Calculated properties

Formula; Symmetry; Case; Functional; Remark; Result; experimental value
orthorhombic Mg2Pd2Ag9Au3; Amm2, No. 38; -; EAM (force field); -; volume 17.1 Å³ per atom; -
hexagonal hafnium diboride(10-11); -; film thickness 14.9 Å; r2SCAN+SOC; -; work function 4.30 eV; HfB2 (P6/mmm): work function = 3.6 eV (298 K)
tetragonal VWRu; P4/nmm, No. 129; -; HSE06; doubtful: it includes the strain energy of another functional's geometry; formation energy -0.18 eV per atom; -
alpha-molybdenum(VI) oxide; Pnma, No. 62; Fe-on-Mo substitution, 25% Fe doping; rVV10; -; "net spin moment of the cell 2 μB; largest spin moment on one atom 1.224 μB"; -
Sr2RuRhSi2; P-4m2; -; HSE06; doubtful: it relaxed to a cell whose proportions differ from the given one's by over 8%; "density of states within about 0.4 eV of the Fermi level 0.446 states/eV per atom; shear modulus (Hill average) 32.75 GPa; Young's modulus (Hill average) 76.00 GPa; elastic constant C11 163.0 GPa; elastic constant C12 40.33 GPa; elastic constant C13 13.01 GPa"; -
monoclinic Mg2SeTe; Cm, No. 8; Ga-on-Mg substitution (site 4 of 4), sublattice concentration 1/16; HSE06; -; "lattice constant a 14.54 Å; lattice constant b 4.415 Å; lattice constant c 7.591 Å; mean distance from the doped site to its 4 nearest neighbours 2.705 Å; change in volume per atom 0.498 %"; -
orthorhombic TiNi (nickel titanium); Cmcm, No. 63; -; SevenNet-0 (machine-learned potential); -; formation energy -0.44 eV per atom; TiNi (phase not stated): formation enthalpy = -15.9 kcal/mol (298 K)
tetragonal Ca8Sb5Te; I-4, No. 82; neutral vacant Sb site (site 1 of 2), 28-atom host supercell; TM; doubtful: the average over energy may be far from the value at the Fermi level itself, and can even change the other way; density of states within about 0.4 eV of the Fermi level 0.108 states/eV per atom; -
Li2CuSn2; I41/amd; -; HSE06; -; density of states within about 0.2 eV of the Fermi level 0.225 states/eV per atom; -
Ga5N2P2Sb; R3m; (11-20) surface, 7.3 Å film; HISS+SOC; doubtful: this k-mesh is coarse for a metal; ionization potential 4.90 eV; -
monoclinic Ag2Cu3Al(110); P2/m, No. 10; film thickness 9.4 Å; HSE06; doubtful: it includes the strain energy of another functional's geometry; surface energy 1.14 J/m²; -
orthorhombic Ga2BN3(100); Imm2, No. 44; film thickness 4.4 Å; PET-OMat-S (machine-learned potential); -; surface energy 1.50 J/m²; -